Computed values

[DFT-r2SCAN] phosphorus substituted for silicon at the (113) twin boundary in C54-structured TiSi2, on the Si site 0.5 Å from the boundary plane, 1 solute atom per 0.72 nm², a < b < c setting (remark: not checked against measurements): segregation energy from a substitutional site in bulk TiSi2 (negative if bound) = 0.01 eV